Calculations on the (010) facet of Zn3S2Se (No. 44) (5.8 Å film) with optB88-vdW yield an IP of 5.9 eV. Calculations on a 2D sheet of boron nitride (BN) (No. 187) (2 layers) with hybrid DFT (HSE06) (remark: doubtful) yield an IP of 6.7 eV. Calculations on the (11-20) facet of ordered Ga0.5Al0.5P (No. 160) (3.9 Å film) with DFT (r2SCAN) yield an IP of 6.1 eV. With LAK, we obtain for the (110) facet of Si2CGe (No. 122) (8.8 Å film) an IP of 4.9 eV. With DFT (PBE), we obtain for the (010) facet of titanium orthosilicate (TiSiO4) (No. 65) (9.6 Å film) an IP of 7.4 eV. With HSEsol, we obtain for bismuth substituting for titanium in a sheet of ordered Zr0.5Ti0.5PCl (1 in 6) (remark: doubtful) an IP of 6.1 eV. With DFT (PBE), we obtain for the (11-20) facet of yttrium aluminum indium nitride YAlInN3 (No. 156) (9.7 Å film) an IP of 3.5 eV. Calculations on a (110)-oriented slab of gallium(III) arsenide (GaAs) (about 10 Å thick) with DFT-LDA yield an IP of 5.2 eV.